Calculated properties

r2SCAN+rVV10 predicts that the etch step Cl2(g) → Cl (on the site's neighbour Si and the site's own Sn) + Cl (on the site's own Sn), with the surface's Si-Sn (the named bond) parted (the first reaction of Cl2 near the Sn-Si back bond of (*Si)2SnCl2; once the site has reacted with 1 Cl2; Sn in place of the reacting Si atom) on (2×1) Si(100) with one chlorine atom chemisorbed on each atom of the surface dimers (simulation box with 1.18 nm² in-plane area) (remark: includes the strain of a crowded layer; so low a frequency is only rough) has a lower bound on the transition state's imaginary frequency of 41 cm-1. r2SCAN+rVV10 predicts that the etch step (*NH)2(*O)SiF + HF(g) + NH3(g) → (*NH)2SiF2 + *OH + NH3(g) (HF breaking the Si-O back bond, with NH3 as the proton's relay; NH in place of two of the site's O neighbours) on α-cristobalite SiO2(101) with 4.9 single silanols per nm² (1.63 nm² cell) (remark: the saddle covers only a later part of the step; so low a frequency is only rough) has a lower bound on the transition state's imaginary frequency of 112 cm-1.